Calculated properties

YNbC2 (R-3m), neutral Nb-on-Y antisite, 28-atom cell, from the pure elements by PET-OMat-S (machine-learned potential) => defect formation energy -0.1 eV
RuAl2 (P4/mmm, #123), neutral Al monovacancy (V_Al), 24-atom supercell, Ru-rich conditions by SevenNet-0 (machine-learned potential) => defect formation energy 1.5 eV
ordered Cd0.4Zn0.6S (Cm, #8), neutral S on the Cd site (S_Cd) (site 1 of 2), 30-atom cell, μi = μi(pure element) by PBE => defect formation energy 3.1 eV
WMoSeTe3 (P3m1, #156), neutral Mo monovacancy (V_Mo), 24-atom cell, μi = μi(pure element) by rev-vdW-DF2 => defect formation energy 3.7 eV